Simulation summary

r²SCAN+U run on MgNiO7P2 [No. 5] finished: volume = 11 Å³/atom
r²SCAN+rVV10 run on As2Zn [No. 92], temperature: 300 finished: lattice contribution to the thermal conductivity at 300 K, maximized over direction (Boltzmann equation, r2SCAN functional) = 12.16 W/m-K, average lattice thermal conductivity κ_L at 300 K without isotope scattering (Boltzmann transport equation, r2SCAN) = 11.41 W/m-K, τ_4ph⁻¹/τ_tot⁻¹ for heat-carrying modes (r2SCAN-BTE, T = 300 K) = 7.0 %, phonon mean free path at 50% cumulative lattice thermal conductivity at 300 K (BTE, r2SCAN) = 250.4 nm, r2SCAN phonon thermal conductivity in the a direction at 300 K from Boltzmann transport theory = 12.16 W/m-K, phonon thermal conductivity along b at 300 K from r²SCAN Boltzmann transport calculations = 12.16 W/m-K